Within r2SCAN, Al2Ga2Sb3As in No. 156 is found to have a formation enthalpy of -0.29 eV/atom.